* trigonal IrCu4Ag (space group P3m1), +1% axial strain in the [11-20] direction: DFT-LDA V/N 13 Å³ per atom
* trigonal RuAl5 (space group P-3m1): WC V/N 16 Å³ per atom